DFT results

crystal, space group, theory, formation enthalpy [eV atom⁻¹]
CaPdF₆, R3̄, RPBE, -2.45